[MACE-MPA-0 (machine-learned potential)] Mo6S7Br [R-3, no. 148], distant dopant pair: interaction energy of the pair (negative for attraction) = -0.031 eV
[HSE06+D3(BJ)] Ga8BiSe7 [C2/m], close pair (remark: doubtful: it includes the strain energy of another functional's geometry): interaction energy of the pair (negative for attraction) = -0.767 eV
[SCAN] Si10C9Br [P3m1, no. 156], middle impurity pair (remark: doubtful: it includes the strain energy of another functional's geometry): interaction energy of the pair (negative for attraction) = -0.848 eV
[r²SCAN+D3(BJ)-ATM] Sc11Ti2Cu13O26 [P-1, no. 2], two solute atoms near each other (remark: doubtful: it includes the strain energy of another functional's geometry): interaction energy of the pair (negative for attraction) = -0.589 eV
[hybrid DFT (HSE06)] AlPd11Sn4 [P4/mmm, no. 123], middle impurity pair (remark: doubtful: it includes the strain energy of another functional's geometry): interaction energy of the pair (negative for attraction) = 1.195 eV
[hybrid DFT (HSE06)] K9Ba9Sb8Te [R3m, no. 160], distant dopant pair (remark: doubtful: it includes the strain energy of another functional's geometry): interaction energy of the pair (negative for attraction) = 0.050 eV
[DFT (PBEsol)] Cu6As2PS7 [P1, no. 1], two solute atoms near each other (remark: doubtful: the reference from which the result counts may be unsound): interaction energy of the pair (negative for attraction) = -0.084 eV
[BLYP] Ti2TaNbAl10Hg2 [Pmm2], close pair (remark: doubtful: it includes the strain energy of another functional's geometry): interaction energy of the pair (negative for attraction) = -0.813 eV
[DFT (PBEsol)] BaAl4SeS6 [Pm, no. 6], two solute atoms near each other: interaction energy of the pair (negative for attraction) = 0.003 eV
[optB88-vdW] Y12Pb2As7Sb7 [R-3, no. 148], distant dopant pair (remark: doubtful: it includes the strain energy of another functional's geometry): interaction energy of the pair (negative for attraction) = -0.014 eV
[DFT (PBEsol)] Pb4Cd2Sn2AsTe7 [P1], close pair (remark: doubtful: the reference from which the result counts may be unsound): interaction energy of the pair (negative for attraction) = 0.095 eV
[hybrid DFT (HSE06)] Ti7BiGa4N4 [P-3m1, no. 164], distant dopant pair (remark: doubtful: it includes the strain energy of another functional's geometry): interaction energy of the pair (negative for attraction) = 0.052 eV